First-principles data

## interstitial O in amorphous In-Ga-Zn oxide (In:Ga:Zn = 2:1:2), at a site where it rests at charge 0 as a peroxide ion, with O bonded to Ga at 2.05 Å, In at 2.24 Å, and O bonded to Ga at 1.91 Å, In at 2.21 Å, Fermi level at the conduction band minimum, against ½O2
HISS results
remark: a learned potential made the glass; not checked against measurements, and a related check on crystals missed; one site in one model
formation energy in charge state 0: 1.05 eV
formation energy in charge state -2: -1.32 eV

## gas-phase DEA reaction ZrOI + e⁻ → ZrO + I⁻
r2SCAN-D4//ωB97X-D3(BJ) results
remark: not checked against measurements; a ground state's spin is unsure
thermochemical reaction threshold ΔE(0 K): 0.53 eV